DFT results

Ag6SnWS8 in F-43m by HSE06 with spin-orbit coupling where it matters, averaged at 300 K, over all directions -> mean hole mass in HSE06 1.70 mₑ
Ag3AsSe4 in Pmn21, No. 31 by HSE06 with spin-orbit coupling where it matters, averaged at 300 K, over all directions -> mean hole mass in HSE06 0.93 mₑ
BeAg2GeS4 in I-4, No. 82, carriers: holes by HSE06 with spin-orbit coupling where it matters, averaged at 300 K, over all directions -> mean hole mass in HSE06 1.185 mₑ
InCd2AgS4 in Pmn21, No. 31, carriers: holes by HSE06 with spin-orbit coupling where it matters, averaged at 300 K, over all directions -> mean hole mass in HSE06 1.19 mₑ